fluorinated m-HfO₂(1̄11) at a coverage of 18.3 F atoms nm⁻², surface Hf atom (bonded to 4 F and 4 O; 2.2 Å below the adsorbate-free surface's top heavy atom) beside intact adsorbed NH3, at a coverage of 0.76/nm² / r2SCAN ΔSCF on r2SCAN+rVV10 geometries (remark: its lab check passed, but had no case like this; the surface is metastable, as it has a lower form; a bond of the surface opens; less sure for a transition metal in a compound) / core-level Hf 4f7/2 binding-energy shift (relative to the substrate's own line): 1.08 eV / initial-state part of the Hf 4f7/2 shift (relative to the substrate's own line): 0.74 eV / final-state (screening) part of the Hf 4f7/2 shift (relative to the substrate's own line): 0.34 eV
θ-Al₂O₃ in C2/m, Hf on the Al site complexed with an O vacancy defect (Hf_Al–Vac_O), charge 0, spin 1/2, on the Al site with 6 O at a mean 1.93 Å and the O site with 3 Al at a mean 1.79 Å, about Cs symmetry, nucleus: Al with 3 O at 1.78 to 1.83 Å, 2.86 Å from the atom with the most spin, mean of 2 alike / PBEsol on HSE06 geometries / quadrupole coupling eQVzz/h of ²⁷Al: 5.47 MHz / net spin on the atom (in its Voronoi cell): 0.138 electrons
Mo3Si in Pm-3n, Sb migration by the interstitial mechanism / r2SCAN meta-GGA / Bader charge of Sb (in the lowest state): -0.57 e / magnetic moment of Sb (in the lowest state): 0 μB / relaxation volume (in the lowest state): 28.4 Å³ / shortest Sb-Mo distance (in the lowest state): 2.77 Å
reaction Cu(acac)2(g) + H2(g) → Cu(s) + 2 Hacac(g), Hacac: acetylacetone (enol), acac: acetylacetonate / r2SCAN+rVV10//rev-vdW-DF2 (remark: this method missed its lab check, putting depositions too far uphill) / electronic reaction energy: -1.03 eV / reaction free energy with each gas at 1 bar (200 °C): -1.07 eV / reaction free energy with each gas at 1 bar (300 °C): -1.11 eV / reaction free energy with each gas at 1 bar (400 °C): -1.13 eV
Zn+Hf co-substituted Al₀.₆₇Sc₀.₃₃N in the zinc blende structure (cation site fractions: Zn 4.17%, Hf 4.17%), no applied stress, one SQS realization with cell contents Al₂₈Sc₁₆Hf₂Zn₂N₄₈ / DFT (PBEsol) (remark: not checked against measurements) / lattice constant a: 4.562 Å
interstitial Ir in amorphous Sc₂O₃, q = +1, midgap Fermi level, mean over the most stable site in each supercell / DD-PBE0 on r2SCAN geometries (remark: not checked against measurements; a learned potential made the glass) / solution energy (against a free Ir atom): -3.95 eV
cubic TiC in Fm3̄m, Iᵢ migration, host C pushed off its site and replaced by I in the relaxed initial state / r2SCAN meta-GGA (remark: not checked against measurements; the small cell strains the interstitial, raising its energy; the small cell strains the saddle, raising its energy; a lower path may have been missed) / migration barrier for diffusion in three dimensions (without zero-point energy): 5.75 eV / migration barrier for diffusion in three dimensions (with zero-point energy): 5.74 eV
dissociation of adsorbed Hf(NH₂)Br₃ into adsorbed Hf(NH)Br₃ and H on the Hf/N-terminated HfN(100) surface / RPBE//rev-vdW-DF2 / activation barrier from the adsorbed reactant: 1.43 eV
reaction SiHCl₃* → SiHCl₂* + Cl* on Ru/Si-terminated CsCl-type RuSi(110) precovered with 7.2 Cl per nm², 0.97 nm² surface supercell / RPBE//rev-vdW-DF2 (remark: the surface itself rearranges; the layer rearranges into a higher form than its reference, and a lower one may exist; DFT didn't follow the whole path; it binds differently on the clean surface; the clean surface's value is doubtful) / energy of the transition state less that on the clean surface, both relative to the gas: 1.48 eV
substitutional W on a top-layer N site of the TiN(100) surface, W does not stay on-site when relaxed / rev-vdW-DF2 (remark: this method missed its lab check on pure metals) / substitution energy (W taken from solid W, N returned to gaseous NH3 minus 3/2 H2): 5.84 eV / segregation energy (from the like site 4.3 Å deep, negative if this site is favored): -5.24 eV
interstitial H in a non-crystalline In-Ga-Sn mixed oxide (In:Ga:Sn = 1:1:1 by moles of metal) / HISS (remark: a learned potential made the glass; not checked against measurements) / standard deviation over sites of the transition level (+1/-1, counting only the hydride at -1): 0.20 eV
rock-salt ZrN in Fm-3m, Cu on Zr's site / r2SCAN meta-GGA (remark: not checked against measurements) / slope of the formation energy with tensile biaxial strain in the (001) plane: 37 meV/% / slope of the formation energy with tensile strain under uniaxial stress along [100]: 15 meV/%
ZB GaAs, O on the As site complexed with an As vacancy defect (O_As–Vac_As), total magnetization (μB): 1 for q = +1, 0 for q = 0, metastable minimum for q = +1 / r2SCAN meta-GGA (remark: one charge is never the lowest (negative U); other motions may carry the capture; one vibration describes it poorly; from an extrapolated curve; such barriers missed their lab check, and real ones can be far lower) / Marcus capture barrier (electron capture at charge +1): 0.17 eV
amorphous Si₅₂N₅₆H₁₆ (a model of Si-rich SiN:H at 13 at.% H concentration), reaction Si-N + HCl → Si-Cl + H-N of one molecule with one Si-N bond, at the bond with the lowest-energy activated complex found / rev-vdW-DF2 on r2SCAN+rVV10 geometries (remark: barely checked against measurements; the glass is a bond-switching model; probably about 0.2 eV too low, to judge by coupled cluster on molecules; the attacked bond doesn't fully break) / activation barrier (from the molecule's lowest state beside the bond): 0.14 eV
reaction Ni(CH2CHCH2)2* → Ni(CH2CHCH2)* + CH2CHCH2* on Ni-terminated δ-Ni2Si(100) (axes b < a < c) precovered with 5.7 Cl per nm², 1.05 nm² surface supercell / optB88-vdW//rev-vdW-DF2 (remark: the same calculation in rev-vdW-DF2 missed its lab check on clean surfaces' barriers; the saddle has no imaginary mode on a rigid slab; close to its periodic image, so may depend on the cell's size) / activation barrier from the adsorbed reactant: 0.51 eV / energy of the transition state relative to the gas-phase reactant: -1.19 eV
the aqueous oxidation of the Si-Si bond of Si(OH)3-SiH2BH3⁻ (a cluster model of boron-doped silicon) by peracetic acid, 3 further explicit waters, etchant at 1 mol/L, multistep oxidation / PBE0-D3(BJ)/SMD//B3LYP-D4 (remark: this method missed its lab check; in ωB97M-V/SMD it lies below a neighboring minimum, so is no barrier from that side) / Gibbs energy of the second transition state relative to the separated reactants (H transfer, 25 °C): 75.4 kJ/mol